YScCl6 (No. 146), two-dimensional (2D) nanosheet, 1 layer by HSE -> theoretical band gap 5.75 eV
MgTaVO6 (No. 38) by HSE -> theoretical band gap 3.50 eV